First-principles data

Within DFT-LDA, Ru3AgS3 (space group P63/m) is found to have a mean atomic volume of 15.3 Å³ per atom.